eskolaite (Cr2O3), -3% biaxial strain in the (0001) plane
functional: PBEsol+U
largest atomic spin magnetic moment: 2.604 Bohr magnetons
measured: unstrained Cr2O3 (corundum, R-3c): ordered moment 2.8 μB (for Cr, neutron diffraction)

rock-salt LiBr, at 0.5 GPa
functional: PBE
direction-averaged hole mass mh (harmonic mean): 1.080 mₑ

CoPtNi (P3m1, No. 156), +0.75% uniaxial strain along [11-20]
functional: EAM (force field)
V/N: 12.2 Å^3/atom

half-Heusler NbFeSb
functional: PBEsol
V/N: 17.0 Å^3/atom

ZrTaNb2N4 (R-3m, No. 166)
functional: PET-OMAD-S (machine-learned potential)
V/N: 10.8 Å^3/atom

α-GaN, at 2.5 GPa
functional: PBE0@PBE
calculated E_gap: 3.69 eV
measured: GaN (P63mc) at ambient pressure: band gap 3.39 eV (bulk)

TaN (P63/mmc), -0.5% biaxial strain in the (11-20) plane
functional: SCAN
near-Fermi-level density of states (DOS, window half-width ≈ 0.2 eV): 0.150 states/eV per atom
mean Fermi velocity ⟨vF⟩: 4.182 10⁵ m/s

Ru2Cu (I4/mcm, No. 140)
functional: MACE-MPA-0 (machine-learned potential)
V/N: 13.3 Å^3/atom

colquiriite-type LiCaCrF6, spins ferromagnetic
functional: PBE
calculated E_gap: 2.61 eV

Cd2HgZnS4 (P3m1, No. 156), P3m1 order with 30% unlike pairs
functional: PBE0@PBE
calculated E_gap: 2.26 eV

Fe3Co6GeSi2 (P-3m1, No. 164)
functional: MACE-MPA-0 (machine-learned potential)
Hill-averaged shear modulus GH: 77.86 GPa
VRH Young's modulus: 209.7 GPa
elastic tensor component C11: 383.3 GPa
elastic tensor component C12: 169.0 GPa
elastic tensor component C13: 132.0 GPa
elastic tensor component C33: 423.5 GPa

NbWCO (P3m1, No. 156)
functional: PBE
elastic tensor component C44: -21.55 GPa